r2SCAN on r2SCAN+rVV10 geometries gives a C atom (bonded to H and 2 C; one of 4 alike) of intact adsorbed benzotriazole on bare, unpassivated (001) surface of the C54 polymorph of TiSi₂ (coverage = 0.64/nm2) (remark: the thin slab distorts; the surface is metastable, as it has a lower form) a Bader charge of C (ground state) of 0.03 e, a Bader charge of C (with the core hole, counting its charge) of -1.26 e, an adsorbate's gain of Bader electrons with the core hole (which overstates the charge transfer) of 0.70 and a range of the initial-state C 1s shifts over the like atoms (highest less lowest) of 0.22 eV.
ωB97M-V/C-PCM//B3LYP-D4 gives the wet-etch step in which H₃PO₄ in water breaks the Si-N bond of the SiBN cluster model Si(OH)₃-NHBH₂ (explicit solvation by 3 extra waters, 1 molar etchant, direct channel, not via an adduct) (remark: this method missed its lab check; ωB97M-V's Si-N barriers are far below those from measured etch rates) a Gibbs energy barrier at 25 °C (largest rise from the reactants or any minimum reached first) of 101.0 kJ/mol and a log10 of the Eyring rate per bond in s⁻¹ (25 °C, 1 mol/L of etchant) of -4.9.
r²SCAN gives a regular O atom near the interface of amorphous Al2O3 on amorphous InGa3Zn2O8 (1.1 Å into the amorphous InGa3Zn2O8 from interface 1, total charge +1, reaction: O-H → H on another O, sought towards the channel's middle) (remark: one path at one site in one model; an end point may not be fully relaxed; not checked against measurements) a forward barrier of 0.03 eV, a reverse barrier of 0.03 eV and a reaction energy (final less initial state) of 0.00 eV.
ωB97M-V//ωB97X-D3(BJ) gives the gas-phase dissociation InMe3(PH3)⁻ (in loosely held pieces) → InMe2(PH3)⁻ (as loosely held pieces) + CH3 (remark: not checked against measurements) a dissociation energy at 0 K of 1.72 eV.
r2SCAN ΔSCF predicts that an In atom (neighbours O at 2.06, 2.11, 2.12, 2.18 and 2.23 Å; nearest metal Zn at 3.02 Å) in amorphous InGaZnO4 of low density (5.24 g/cm³) (defect-free, quenched sample 4) (remark: not checked against measurements; a learned potential made the glass) has a core-level In 3d binding-energy shift (relative to its element's mean in the defect-free film) of -0.25 eV.
r2SCAN+rVV10 gives a 4-atom aluminum nucleus on the clean monoclinic HfO₂(1̄11) surface (minimum-energy surface-parallel geometry) a shortest Al-Al distance within the cluster of 2.53 Å, a shortest distance to a surface O atom of 1.80 Å, a net Bader charge on the cluster of 1.47 e, a net Hirshfeld spin moment on the cluster of 0.0 μB and an adhesion energy against the free cluster frozen in this shape (positive if bound) of 5.65 eV.
scalar-relativistic r2SCAN gives the S + Cs system (two neutral atoms in free space) (pair potential normalized to the Coulomb repulsion of the bare nuclei, lowest electronic state obtained) (remark: not checked against measurements) a screening function (1.2 Å apart) of 0.00755, a screening function (1.3 Å apart) of 0.00551, a screening function (1.4 Å apart) of 0.00393, a screening function (1.5 Å apart) of 0.00278, a screening function (1.6 Å apart) of 0.00193 and a screening function (1.8 Å apart) of 0.000825.
r2SCAN ΔSCF on r2SCAN+rVV10 geometries gives a Sn atom (bonded to 4 N, and to 2 Rh of the surface) of intact adsorbed Sn(NMe2)4 on Rh(111) (clean surface) (coverage = 1.01/nm2) (remark: not checked against measurements; partly dissociated, with a bond stretched by over 18%; at best metastable, as a reacted form is lower) a core-level Sn 3d5/2 binding-energy shift (relative to Sn bonded to 4 N in gaseous Sn(NMe2)4, after adding the adsorbate-free surface's work function) of -1.25 eV, an initial-state part of the Sn 3d5/2 shift (relative to Sn bonded to 4 N in gaseous Sn(NMe2)4, after adding the adsorbate-free surface's work function) of 1.09 eV and a final-state (screening) part of the Sn 3d5/2 shift (relative to Sn bonded to 4 N in gaseous Sn(NMe2)4, after adding the adsorbate-free surface's work function) of -2.34 eV.
r2SCAN+rVV10 predicts that the reaction O-H* + B2H6 → O-B2H5* + H2 (first ligand exchange) on silanol-terminated SiO₂(101) in the α-cristobalite structure, αOH = 4.9 OH/nm² (single silanols only) (1.63 nm² supercell) has a zero-point correction to the adsorption energy before reaction of 0.04 eV.
r2SCAN+rVV10 predicts that hydroxylated wurtzite ZnO(0001) (5.6 bridging OH nm⁻²) after Cl substitution of 1.8 OH nm⁻² (1.08 nm² supercell) (remark: a rebuilt layer, which a real surface needn't reach; the polar slab has an unscreened field) has a mean Bader charge before the modification (surface Zn bonded to 1 Cl of the added atoms) of 1.32 e, a mean Bader charge after the modification (surface Zn bonded to 1 Cl of the added atoms) of 1.28 e, a mean length of the intact back bonds to O before the modification (surface Zn bonded to 1 Cl of the added atoms) of 2.022 Å and a mean length of the intact back bonds to O after the modification (surface Zn bonded to 1 Cl of the added atoms) of 1.993 Å.
one-shot HSE06 on r2SCAN+rVV10 orbitals and geometries gives an unsupported (011) nanosheet comprising 8 cationic layers of orthorhombic Pca21-ZrO₂ (P ∥ c, F⁻(ads) on the P+ face and substitutional F_O on the P− face, 1 of each per 38 Å² cell) (remark: not checked against measurements; rough, as the bare film leaves this phase) an energy change from the bare film (per pair of charges put on the faces, taking up HF and giving off H2O, negative if favorable) of -1.667 eV.
r²SCAN predicts that interstitial O in non-crystalline In-Zn oxide of metal ratio In:Zn = 1:1 (charge -1, with O bonded to Zn at 1.96 Å, Zn at 2.03 Å, Zn at 2.16 Å, In at 2.16 Å) (remark: a learned potential made the glass) has a Bader charge of that O of -1.11 e.
harmonic transition-state theory on r2SCAN+rVV10//rev-vdW-DF2 gives the reaction CH3CHC(O)CCHCHC* + O* → CH3CC(O)CCHCHC* + OH* on Ir(111) (remark: the same calculation in rev-vdW-DF2 missed its lab check on barriers) a log10 of the forward rate constant in s⁻¹ (200 °C, per site at unit coverages) of -0.4, a log10 of the forward rate constant in s⁻¹ (300 °C, per site at unit coverages) of 2.0, a log10 of the forward rate constant in s⁻¹ (400 °C, per site at unit coverages) of 3.7 and a log10 of the backward rate constant in s⁻¹ (300 °C, per site at unit coverages) of 2.9.
RPBE + defect scattering theory gives the point defect Mg_Mo in Mo (molybdenum) (Im3̄m) a residual resistivity in the dilute limit of 4.08 μΩ cm per at.%.
B3LYP-D4/C-PCM predicts that the 1st intermediate of Si-Sn cleavage by aq. OH⁻ (SiH₂(OH)-SnH₃, cluster model for SiGeSn) (3 further explicit waters, etchant at 1 mol/L, associative path; at this point: adduct) has a Si-Sn distance (bond to the leaving group) of 2.628 Å.
ωB97M-V//ωB97X-D3(BJ) gives the gas-phase dissociative ionization e⁻ + In(allyl)Me → InMe + allyl⁺ + 2 e⁻ (remark: not checked against measurements) a thermochemical threshold energy at 0 K of 8.53 eV.